DFT results

The gallium monovacancy (V_Ga) in corundum-type Ga2O3 (q = -3) was studied in hybrid DFT (HSE06) (remark: a lower structure may have been missed; this charge state may not be the stable one), where its d(vac–O) for the 3 O atoms closest to the vacancy equals 2.08 Å and its distance from the vacancy to the 4th to 6th nearest O atoms equals 2.22 Å.
Within DFT (r2SCAN), the hafnium monovacancy (V_Hf) in monoclinic HfO2 [P21/c] (q = -4) (remark: a lower structure may have been missed; this charge state may not be the stable one) is found to have a radial distance r from the vacancy to its 7th nearest oxygen atom of 2.47 Å.
The oxygen monovacancy (V_O) in m-ZrO2 (oxygen position with coordination number 4, net defect charge +2) was studied in DFT (PBEsol) (remark: a lower structure may have been missed; this charge state may not be the stable one), where its radial distance r from the vacancy to its 4th nearest oxygen atom equals 2.50 Å.